DFT results

Ca3PdCu, (010) film, about 8 Å thick (on the ordered crystal's own axes), with Ba for the outermost Ca; DFT-HSE06; calculated band gap 0.00 eV
Ag₇Al(100) slab (No. 139), slab thickness = 6.1 Å; DFT-HSE06; calculated band gap 0.00 eV
Ag₄Al₃, thin (100)-oriented layer, ~11 Å thick ({211} of the parent cubic lattice); DFT-HSE06; calculated band gap 0.00 eV
PtNiCu₆(010) slab (No. 12), slab thickness = 3.6 Å; DFT-HSE06; calculated band gap 0.00 eV
C14 TaV₂; DFT-r2SCAN; calculated band gap 0.00 eV [observed: band gap = 0 eV (C14, a metal, no gap)]
YNi₂Ga (No. 166); DFT-HSE06; calculated band gap 0.00 eV
PdAuCu3 (C2/c); DFT-r2SCAN; calculated band gap 0.00 eV
Ca₂Zn₃Al(101̄0) slab (No. 194), slab thickness = 9.6 Å; DFT-PBEsol; calculated band gap 0.00 eV
Co3CuAl4 (P2/m), (110) surface, 11.5 Å film; DFT-HSE06; calculated band gap 0.00 eV
ScAgSnS₃(010) slab (No. 63), slab thickness = 13.7 Å; DFT-PBEsol; calculated band gap 0.89 eV
Ba4Sr4SiGe3 (P-43m); TPSSh; calculated band gap 0.49 eV
AuPS2 (Pm); HSEsol; calculated band gap 1.46 eV